Crystal; Symmetry; System; Theory; Remark; Result; observed
Na2CdSiSe4; I-42m; -; DFT-HSE06; -; "computed largest energy gap near the Fermi level 2.752 eV; computed occupied-unoccupied gap 2.752 eV"; -
monoclinic V₂W₅Mo₅; C2/m, monoclinic; neutral molybdenum monovacancy (site 3 of 3), 36-atom cell; DFT-r2SCAN; -; density of states within about 0.4 eV of the Fermi energy 0.547 states/eV per atom; -
AgCuAu2Sn2; Cmme; -; r²SCAN+D3(BJ)+SOC; doubtful: it includes the strain energy of another functional's geometry; heat of formation -0.05 eV atom⁻¹; -
orthorhombic CsAlCl₄ (100); Pnma, orthorhombic; 11.6 Å film; r²SCAN+rVV10; -; conduction band minimum below the vacuum level 1.11 eV; -
tetragonal PaCl₄ (001); I4₁/amd, tetragonal; 7.5 Å film; DFT-HSE06; -; computed energy gap 2.05 eV; -
WMoRhAl5; P4/mmm; Cd substituting for Al (next to 6 Al, 2 Mo, 2 Rh and 2 W), 1 in 20; DFT-HSE06; -; density of states within about 0.4 eV of the Fermi energy 0.531 states/eV per atom; -
tetragonal Pt₄Cu₅; I4/mmm, tetragonal; -; DFT-r2SCAN; -; heat of formation -0.14 eV atom⁻¹; -
orthorhombic HfNiGe₂ (100); Pmn2₁, orthorhombic; 7.8 Å film; DFT (LDA); -; density of states within about 0.2 eV of the Fermi energy 0.580 states/eV per atom; -
monoclinic Mg₂Ir₃Zn₆; C2/m, monoclinic; neutral iridium monovacancy (next to 2 Mg and 10 Zn), 33-atom cell, from the pure elements; PET-OMat-S (machine-learned potential); -; formation energy E_f 0.97 eV; -
tetragonal SrMgPdGe₂ (100); I4̄m2, tetragonal; 4.3 Å film; DFT-r2SCAN; -; surface energy per unit area 0.92 J m-2; -
rhombohedral CsRb₂Ag₃As₂; R3̄m, rhombohedral; -; DFT-PBEsol; -; bulk modulus B 24 GPa; -
tetragonal Mo₅Ag₂; I4/mmm, tetragonal; indium on the silver site, 1 in 10; DFT-PBEsol; -; density of states within about 0.4 eV of the Fermi energy 0.773 states/eV per atom; -
tetragonal MgY₂Sn₉; P4/mmm, tetragonal; hafnium on the yttrium site, 1 in 4; DFT-PBEsol; -; substitutional energy 1.83 eV; -
orthorhombic SiC (010); Amm2, orthorhombic; 15.7 Å film; DFT-r2SCAN; -; surface energy per unit area 2.49 J m-2; SiC (phase not stated): mean surface energy = 2.8 J/m² (ceramic)
ScHfPtPd; F-43m; neutral Hf vacancy, 32-atom cell; DFT-r2SCAN; -; density of states within about 0.4 eV of the Fermi energy 0.596 states/eV per atom; -
tetragonal CsRbMg₂P₂; P4mm, tetragonal; -; HSE12; -; computed energy gap 2.45 eV; -